Q: What does LDA give for ZrSiN₂O (Cm)?
A: The conduction-band effective mass is 1.05 m0.

Task: estimate the LDA result for a sheet of 2H-WSSe (P63mc) (3 layers).
Answer: conduction-band effective mass 0.57 m0

Task: estimate the PBE result for W₃MoSe₃S₃Te₂ (Pm).
Answer: conduction-band effective mass 0.69 m0

Q: What does rev-vdW-DF2 give for a sheet of brucite MgH2O2 (P-3m1) (1 layer)?
A: The conduction-band effective mass is 0.75 m0.

Task: estimate the vdW-DF-cx result for HfSiZrTiO8 (Pmm2) (remark: doubtful).
Answer: conduction-band effective mass 3.38 m0

Task: estimate the PBE result for a sheet of InSe (R3m) (1 layer).
Answer: conduction-band effective mass 0.19 m0

Q: What does rev-vdW-DF2 give for Sc4InN5 (I4/m)?
A: The conduction-band effective mass is 0.56 m0.

Task: estimate the PBE result for K₄SeS₄ (P4̄3m).
Answer: conduction-band effective mass 1.47 m0

Q: What does PBEsol give for Ag₃Br₂I (I4/mmm)?
A: The conduction-band effective mass is 0.18 m0.

Q: What does PBEsol give for InAlO₃ (R3c)?
A: The conduction-band effective mass is 0.28 m0.

Task: estimate the SCAN result for SnSi₂Ge₃C₆ (Cm).
Answer: conduction-band effective mass 0.31 m0

Task: estimate the optB88-vdW result for Mg6ZnCdS8 (P-1).
Answer: conduction-band effective mass 0.33 m0

Q: What does LDA give for germanium phosphide (C2/m) (remark: doubtful)?
A: The conduction-band effective mass is 0.25 m0.

Task: estimate the PBE result for Sr2HfZrO6 (I4/m).
Answer: conduction-band effective mass 0.68 m0

Task: estimate the PBEsol+U result for CdZnAlGa3O8 (R3m).
Answer: conduction-band effective mass 0.25 m0

Q: What does PBE give for a 2D form of BiSbSTe₂ (R3m) (2-layer slab)?
A: The conduction-band effective mass is 0.09 m0.